First-principles data

Formula, Symmetry, Case, Theory, Minimum plasma frequency over polarization directions [eV], R(633 nm) [%], LSPR quality factor −ε′/ε″ (λ = 633 nm), Lightness index L*, a* (CIE 1976 L*a*b*), Color coordinate b*
SrAgPb, P63/mmc, "wavelength: 633, thickness: 10", r2SCAN+rVV10, 3.37, 53, 0.02, 78, -3, 6